{"formula": "MgCu8", "sg": "I4/mmm", "xc": "r2SCAN", "mass density [g/cm3]": 8.140, "nearest-neighbor distance averaged over all atoms [Å]": 2.509, "a-axis lattice constant [Å]": 7.717, "lattice constant c [Å]": 3.650, "average nearest-neighbor distance at the 12-coordinate Cu site [Å]": 2.571}
{"formula": "LiAlHf₂O₆", "sg": "Pmm2, No. 25", "xc": "r2SCAN", "mass density [g/cm3]": 6.461, "nearest-neighbor distance averaged over all atoms [Å]": 1.959, "a-axis lattice constant [Å]": 3.417, "b lattice parameter [Å]": 9.183, "lattice constant c [Å]": 3.987, "average nearest-neighbor distance at the 4-coordinate Hf site [Å]": 2.009}
{"formula": "Zr₂GaSe₄", "sg": "P2/m, No. 10", "xc": "r2SCAN", "mass density [g/cm3]": 5.037, "nearest-neighbor distance averaged over all atoms [Å]": 2.756, "a-axis lattice constant [Å]": 6.530, "b lattice parameter [Å]": 3.766, "lattice constant c [Å]": 7.618, "β (conventional cell) [degrees]": 91.44}
{"formula": "AuCuSb", "sg": "F-43m", "xc": "r2SCAN", "mass density [g/cm3]": 10.35, "nearest-neighbor distance averaged over all atoms [Å]": 2.711, "a-axis lattice constant [Å]": 6.260, "average nearest-neighbor distance at the 4-coordinate Cu site [Å]": 2.711}
{"formula": "LaAlGeN₂O₂", "sg": "P3m1, No. 156", "xc": "PBEsol", "mass density [g/cm3]": 4.913, "nearest-neighbor distance averaged over all atoms [Å]": 1.893, "a-axis lattice constant [Å]": 3.629, "lattice constant c [Å]": 8.844, "average nearest-neighbor distance at the 7-coordinate Al site [Å]": 2.204}
{"formula": "GaBSb2", "sg": "R3m", "xc": "PBEsol", "mass density [g/cm3]": 5.878, "nearest-neighbor distance averaged over all atoms [Å]": 2.371, "a-axis lattice constant [Å]": 3.987, "lattice constant c [Å]": 19.95, "average nearest-neighbor distance at the 4-coordinate Ga site [Å]": 2.559}
{"formula": "V₈CrTa", "sg": "C2/m, No. 12", "xc": "r2SCAN", "mass density [g/cm3]": 7.855, "nearest-neighbor distance averaged over all atoms [Å]": 2.512, "a-axis lattice constant [Å]": 12.31, "b lattice parameter [Å]": 4.260, "lattice constant c [Å]": 5.209, "β (conventional cell) [degrees]": 97.52}
{"formula": "Ba₂MnGa₂O₆", "sg": "R3̄m, No. 166", "xc": "PBEsol", "mass density [g/cm3]": 5.977, "nearest-neighbor distance averaged over all atoms [Å]": 2.052, "a-axis lattice constant [Å]": 5.747, "lattice constant c [Å]": 16.46, "average nearest-neighbor distance at the 3-coordinate Ga site [Å]": 1.850}
{"formula": "ordered WZrSe₁.₅Te₂.₅", "sg": "P3m1, No. 156", "xc": "rev-vdW-DF2", "mass density [g/cm3]": 7.636, "nearest-neighbor distance averaged over all atoms [Å]": 2.723, "a-axis lattice constant [Å]": 3.609, "lattice constant c [Å]": 27.48, "average nearest-neighbor distance at the 6-coordinate Zr site [Å]": 2.788}
{"formula": "ScAgSn2Se4", "sg": "P1", "xc": "r2SCAN", "mass density [g/cm3]": 5.905, "nearest-neighbor distance averaged over all atoms [Å]": 2.796, "a-axis lattice constant [Å]": 8.122, "b lattice parameter [Å]": 8.322, "lattice constant c [Å]": 10.87}
{"formula": "IrCo₃Si₈", "sg": "Cmmm, No. 65", "xc": "r2SCAN", "mass density [g/cm3]": 6.240, "nearest-neighbor distance averaged over all atoms [Å]": 2.306, "a-axis lattice constant [Å]": 7.608, "b lattice parameter [Å]": 10.92, "lattice constant c [Å]": 3.803, "average nearest-neighbor distance at the 8-coordinate Ir site [Å]": 2.437}
{"formula": "MoWFe2As4", "sg": "Pm", "xc": "r2SCAN", "mass density [g/cm3]": 9.238, "nearest-neighbor distance averaged over all atoms [Å]": 2.465, "a-axis lattice constant [Å]": 5.916, "b lattice parameter [Å]": 3.347, "lattice constant c [Å]": 6.273, "β (conventional cell) [degrees]": 90.06}
{"formula": "GdIn₄", "sg": "P2₁/m, No. 11", "xc": "PBEsol", "mass density [g/cm3]": 8.367, "nearest-neighbor distance averaged over all atoms [Å]": 3.181, "a-axis lattice constant [Å]": 4.491, "b lattice parameter [Å]": 4.535, "lattice constant c [Å]": 12.22, "β (conventional cell) [degrees]": 100.5}
{"formula": "FeCo7", "sg": "Fm-3m", "case": "-2% biaxial strain in the (001) plane", "xc": "PBEsol", "mass density [g/cm3]": 9.433, "nearest-neighbor distance averaged over all atoms [Å]": 2.408, "shortest Fe nearest-neighbour distance [Å]": 2.408, "maximum first-shell bond length around iron [Å]": 2.461, "strain along the (001) plane normal [%]": 2.326}
{"formula": "Ir₃Cu₇", "sg": "Cm, No. 8", "xc": "PBEsol", "mass density [g/cm3]": 13.76, "nearest-neighbor distance averaged over all atoms [Å]": 2.525, "a-axis lattice constant [Å]": 15.46, "b lattice parameter [Å]": 2.635, "lattice constant c [Å]": 6.235, "β (conventional cell) [degrees]": 103.9}
{"formula": "Pb₄GeS₅", "sg": "I4, No. 79", "xc": "r2SCAN", "mass density [g/cm3]": 6.863, "nearest-neighbor distance averaged over all atoms [Å]": 2.777, "a-axis lattice constant [Å]": 9.292, "lattice constant c [Å]": 5.950, "S-site bond distance averaged over the first neighbor shell [Å]": 2.928}
{"formula": "La2YIn3S6", "sg": "C2/m", "xc": "r2SCAN", "mass density [g/cm3]": 4.480, "nearest-neighbor distance averaged over all atoms [Å]": 2.894, "a-axis lattice constant [Å]": 7.216, "b lattice parameter [Å]": 12.48, "lattice constant c [Å]": 7.812, "β (conventional cell) [degrees]": 107.8}
{"formula": "ScInSi₂", "sg": "P3̄m1, No. 164", "xc": "r2SCAN", "mass density [g/cm3]": 4.507, "nearest-neighbor distance averaged over all atoms [Å]": 2.624, "a-axis lattice constant [Å]": 4.170, "lattice constant c [Å]": 10.56, "average nearest-neighbor distance at the 4-coordinate In site [Å]": 2.719}
{"formula": "Ga₄B₃N₇", "sg": "R3m, No. 160", "xc": "HSE06", "mass density [g/cm3]": 5.417, "nearest-neighbor distance averaged over all atoms [Å]": 1.697, "a-axis lattice constant [Å]": 2.931, "lattice constant c [Å]": 50.61, "average nearest-neighbor distance at the 6-coordinate B site [Å]": 2.040}
{"formula": "V₄Mo₃Ni", "sg": "P4/mmm, No. 123", "xc": "r2SCAN", "mass density [g/cm3]": 8.241, "nearest-neighbor distance averaged over all atoms [Å]": 2.612, "a-axis lattice constant [Å]": 3.056, "lattice constant c [Å]": 11.88, "average nearest-neighbor distance at the 14-coordinate Ni site [Å]": 2.753}
{"formula": "ordered Sn₀.₂Si₀.₈", "sg": "I4₁/amd, No. 141", "xc": "r2SCAN", "mass density [g/cm3]": 3.374, "nearest-neighbor distance averaged over all atoms [Å]": 2.420, "a-axis lattice constant [Å]": 3.997, "lattice constant c [Å]": 28.48, "average nearest-neighbor distance at the 4-coordinate Sn site [Å]": 2.555}
{"formula": "Ni₃Co₂", "sg": "C2/c, No. 15", "xc": "r2SCAN", "mass density [g/cm3]": 9.216, "nearest-neighbor distance averaged over all atoms [Å]": 2.444, "a-axis lattice constant [Å]": 8.376, "b lattice parameter [Å]": 4.305, "lattice constant c [Å]": 6.344, "β (conventional cell) [degrees]": 112.1, "expt.": "Co0.4Ni0.6 (alloy, Fm-3m): density = 9 g/cm³ (film, electrodeposited)"}
{"formula": "C₁₂H₁₂Br₁₂", "sg": "P1̄, No. 2", "xc": "r2SCAN+rVV10", "mass density [g/cm3]": 3.130, "nearest-neighbor distance averaged over all atoms [Å]": 1.436, "a-axis lattice constant [Å]": 7.317, "b lattice parameter [Å]": 8.342, "lattice constant c [Å]": 10.57, "Br-site bond distance averaged over the first neighbor shell [Å]": 1.971}
{"formula": "TaNb₂Si₆", "sg": "I2₁2₁2₁, No. 24", "case": "I212121 order with 33% unlike pairs", "xc": "r2SCAN", "mass density [g/cm3]": 6.808, "nearest-neighbor distance averaged over all atoms [Å]": 2.572, "a-axis lattice constant [Å]": 4.788, "b lattice parameter [Å]": 8.297, "lattice constant c [Å]": 13.15}
{"formula": "La₄In₅Te₁₃", "sg": "Pbam, No. 55", "xc": "r2SCAN", "mass density [g/cm3]": 6.234, "nearest-neighbor distance averaged over all atoms [Å]": 2.979, "a-axis lattice constant [Å]": 13.68, "b lattice parameter [Å]": 24.48, "lattice constant c [Å]": 4.436, "Te-site bond distance averaged over the first neighbor shell [Å]": 3.145}
{"formula": "rutile-type ZnF₂", "xc": "PBEsol", "mass density [g/cm3]": 4.928, "nearest-neighbor distance averaged over all atoms [Å]": 2.028, "a-axis lattice constant [Å]": 4.719, "lattice constant c [Å]": 3.129, "average nearest-neighbor distance at the 6-coordinate Zn site [Å]": 2.036, "expt.": "density = 4.95 g/cm³ (tetragonal), a = 4.7, c = 3.13 Å (rutile)"}
{"formula": "ordered Ta₀.₅Nb₀.₅W₀.₅Mo₀.₅", "sg": "P4₂22, No. 93", "xc": "r2SCAN", "mass density [g/cm3]": 13.74, "nearest-neighbor distance averaged over all atoms [Å]": 2.788, "a-axis lattice constant [Å]": 6.444, "lattice constant c [Å]": 6.443, "expt.": "Ta0.5Nb0.5W0.5Mo0.5 (bcc, Im-3m): density = 13.75 g/cm³ (as-cast, near-equiatomic)"}
{"formula": "Hf₃VSe₈", "sg": "R3̄m, No. 166", "xc": "rev-vdW-DF2", "mass density [g/cm3]": 6.923, "nearest-neighbor distance averaged over all atoms [Å]": 2.603, "a-axis lattice constant [Å]": 7.300, "lattice constant c [Å]": 18.99, "average nearest-neighbor distance at the 3-coordinate Se site [Å]": 2.635}
{"formula": "Ti₈Cd", "sg": "I4/mmm, No. 139", "xc": "r2SCAN", "mass density [g/cm3]": 5.170, "nearest-neighbor distance averaged over all atoms [Å]": 2.840, "a-axis lattice constant [Å]": 8.873, "lattice constant c [Å]": 4.042, "average nearest-neighbor distance at the 12-coordinate Cd site [Å]": 2.979}
{"formula": "TaNb₂Mn₃", "sg": "I4/mmm, No. 139", "case": "I4/mmm order with 67% unlike pairs", "xc": "r2SCAN", "mass density [g/cm3]": 10.38, "nearest-neighbor distance averaged over all atoms [Å]": 2.639, "a-axis lattice constant [Å]": 4.312, "lattice constant c [Å]": 18.30}
{"formula": "NbRu₄Al₃", "sg": "I4/mmm, No. 139", "xc": "r2SCAN", "mass density [g/cm3]": 8.620, "nearest-neighbor distance averaged over all atoms [Å]": 2.614, "a-axis lattice constant [Å]": 6.046, "lattice constant c [Å]": 12.19}
{"formula": "SrMgYTaO₆", "sg": "F4̄3m, No. 216", "xc": "HSE06", "mass density [g/cm3]": 6.502, "nearest-neighbor distance averaged over all atoms [Å]": 2.122, "a-axis lattice constant [Å]": 7.873, "average nearest-neighbor distance at the 12-coordinate Sr site [Å]": 2.784}